Calculated properties

WC gives Pd<sub>Rh</sub><sup>0</sup> in rhombohedral LaRhPd<sub>2</sub>Al<sub>4</sub> (R-3m) (32-atom cell, from the pure elements) (remark: doubtful: it includes the strain energy of another functional's geometry) a formation energy of 0.3 eV.
GGA-PBEsol predicts that O<sub>i</sub><sup>0</sup> in double perovskite La<sub>2</sub>MnNiO<sub>6</sub> (P2<sub>1</sub>/c) (40-atom cell, from the pure elements) (remark: doubtful: the cells may differ in a second way, such as a distortion that only some of them made, so their differences needn't come from the stated change) has a formation energy of 2.0 eV.
HSE gives a neutral Sr-on-Ba antisite (site 1 of 2) in Ba2SrPbSe4 (P2/m) (32-atom cell, from the pure elements) (remark: doubtful: it includes the strain energy of another functional's geometry) a formation energy of 0.1 eV.
r²SCAN predicts that V<sub>Cs</sub><sup>0</sup> in monoclinic CsTe<sub>4</sub> (P2<sub>1</sub>/c) (40-atom cell, Cs-rich) has a formation energy of 3.1 eV.
PET-MAD-S 1.6 (machine-learned potential) predicts that Li<sub>i</sub><sup>0</sup> in CuPt-ordered InGaSb<sub>2</sub> (28-atom cell, from the pure elements) has a formation energy of -0.7 eV.
PET-OMat-S (machine-learned potential) predicts that V<sub>Al</sub><sup>0</sup> (site 2 of 2) in monoclinic Ga<sub>2</sub>AlP<sub>3</sub> (Pm) (24-atom cell, from the pure elements) has a formation energy of 4.7 eV.
r2SCAN+D3(BJ) gives V<sub>N</sub><sup>0</sup> (site 3 of 3) in trigonal In<sub>2</sub>NP (P3m1) (36-atom cell, from the pure elements) a formation energy of 0.8 eV.
r2SCAN+rVV10 predicts that V<sub>Rh</sub><sup>0</sup> (5-fold site) in tetragonal Sr<sub>2</sub>Rh<sub>3</sub>PtGa<sub>4</sub> (P-4m2) (30-atom cell, from the pure elements) has a formation energy of 1.6 eV.
PET-MAD-S 1.6 (machine-learned potential) predicts that V<sub>Ba</sub><sup>0</sup> (next to 4 Ba and 8 Sr) in monoclinic Ba<sub>5</sub>Sr<sub>5</sub>Mg<sub>2</sub> (C2/m) (36-atom cell, from the pure elements) has a formation energy of 0.9 eV.
HSE predicts that a neutral Ga-on-Sc antisite (14-fold site) in Sc5Ga2Si (Fmmm) (32-atom cell, from the pure elements) (remark: doubtful: it includes the strain energy of another functional's geometry) has a formation energy of 0.1 eV.
r2SCAN+D3(BJ) gives V<sub>Zn</sub><sup>0</sup> (site 3 of 3) in tetragonal Sr<sub>2</sub>Zn<sub>4</sub>AlGe<sub>3</sub> (P-4m2) (30-atom cell, from the pure elements) a formation energy of 0.9 eV.
GGA-PBEsol gives V<sub>S</sub><sup>0</sup> (next to 1 Cd and 3 Zn) in monoclinic Cd<sub>3</sub>Zn<sub>5</sub>S<sub>2</sub>Te<sub>6</sub> (Cm) (32-atom cell, from the pure elements) a formation energy of 2.8 eV.
GGA-PBEsol gives Y<sub>Ag</sub><sup>0</sup> in tetragonal Y<sub>2</sub>Pd<sub>5</sub>Ag (I4/mmm) (32-atom cell, from the pure elements) a formation energy of 1.2 eV.
r²SCAN gives V<sub>O</sub><sup>0</sup> (next to 1 Ni and 2 Te) in orthorhombic NiTeO<sub>4</sub> (Imma) (24-atom cell, from the pure elements) (remark: not the ground state) a formation energy of 2.7 eV.
HSE gives V<sub>Pt</sub><sup>0</sup> in tetragonal YPt<sub>2</sub>Cu (P4/mmm) (32-atom cell, from the pure elements) (remark: doubtful: it includes the strain energy of another functional's geometry) a formation energy of 2.3 eV.
HSE06+D3(BJ) gives V<sub>Se</sub><sup>0</sup> in monoclinic Sb<sub>2</sub>S<sub>2</sub>Se (C2/m) (30-atom cell, from the pure elements) (remark: doubtful: it includes the strain energy of another functional's geometry) a formation energy of 1.9 eV.
OFR2 gives V<sub>Sr</sub><sup>0</sup> in cubic SrPd<sub>4</sub>Ag (F-43m) (24-atom cell, from the pure elements) (remark: doubtful) a formation energy of 4.0 eV.
GGA-PBEsol predicts that Au<sub>Ag</sub><sup>0</sup> (next to 4 Ag, 6 Au and 2 Sn) in orthorhombic Au<sub>5</sub>Ag<sub>6</sub>Sn (Immm) (36-atom cell, from the pure elements) has a formation energy of 0.0 eV.
GGA-PBEsol predicts that a neutral Al vacancy (site 1 of 2) in GaAl5P6 (P31m) (36-atom cell, from the pure elements) (remark: doubtful) has a formation energy of 5.0 eV.
GGA-PBEsol gives V<sub>Se</sub><sup>0</sup> (site 1 of 5) in a sheet of Hf<sub>2</sub>TaSSe<sub>5</sub> (27-atom cell, from the pure elements) a formation energy of 3.1 eV.
GGA-PBEsol predicts that V<sub>Mg</sub><sup>0</sup> in tetragonal MgLa<sub>2</sub>Si<sub>2</sub> (P4/mbm) (30-atom cell, from the pure elements) has a formation energy of 1.9 eV.
GGA-PBEsol gives a neutral Rh vacancy in RhAu2Bi4 (C2/m) (28-atom cell, from the pure elements) a formation energy of 0.4 eV.
GGA-PBEsol gives V<sub>Pt</sub><sup>0</sup> in orthorhombic FePtCu (Imm2) (27-atom cell, from the pure elements) a formation energy of 2.4 eV.
HSE predicts that a neutral Sr-on-Mg antisite (8-fold site) in Sr4Mg3Al (P4/mmm) (32-atom cell, from the pure elements) (remark: doubtful: it includes the strain energy of another functional's geometry) has a formation energy of 0.6 eV.